Computed values

tetragonal Cd2OSe (I-42d, tetragonal); r2SCAN meta-GGA; computed band gap 0.29 eV
Ba3V2S8 (R-3m); HSE06 hybrid DFT; computed band gap 2.12 eV
Ag2ZnSnSe3S (Cm); HSE06+D3; computed band gap 0.87 eV
monoclinic Sb4Sc8Se3 (C2/m, monoclinic); r2SCAN meta-GGA; computed band gap 0.00 eV